Calculated properties

With DD-r2SCAN, we obtain for rhodium replacing gallium (Rh(Ga)) in β-gallium sesquioxide (C2/m, no. 12) (Ga site in a shell of 6 O, mean radius 2.00 Å, charge states +1 and 0 with net moments of 1 μB and 0 μB respectively) (remark: the host also self-traps holes; such values missed their lab check) a vertical luminescence energy for valence-band hole capture, initial defect charge 0 of 1.29 eV and a vertical valence-band-to-defect transition energy, initial charge +1 of 2.89 eV. With HISS, we obtain for iron replacing titanium (Fe(Ti)) in anatase titanium(IV) oxide (spin-polarized, total moment 3 μB at charge state +1 and 4 μB at charge state 0) (remark: the same atoms are lower as another defect; such values missed their lab check) a vertical optical emission energy, conduction band to defect, charge +1 before capture of 2.23 eV and a vertical absorption energy for exciting an electron from the defect at charge 0 to the conduction band of 4.42 eV.